{"formula": "(101) surface of α-cristobalite SiO2 with 4.9 Q³ silanols per nm²", "case": "reaction O-Ta(NtBu)(NMe2)2* + H2O → O-Ta(NtBu)(NMe2)(OH)* + HNMe2 (co-reactant's ligand exchange; following O-H* + Ta(NtBu)(NMe2)3 → O-Ta(NtBu)(NMe2)2* + HNMe2; the grafted Ta is bonded to one O of the surface), simulation box cross-sectional area: 1.63 nm2", "xc": "RPBE//r2SCAN+rVV10", "remark": "not checked against measurements", "adsorption energy before reaction (negative if bound) [eV]": -0.24, "reaction energy (from the separated reactants to the separated products) [eV]": -0.70, "reaction energy (from the separated reactants to the separated products, at the best site found) [eV]": -0.66, "reaction energy (from the separated reactants to the adsorbed products, before desorption) [eV]": -0.30, "desorption energy of the gaseous product [eV]": -0.40}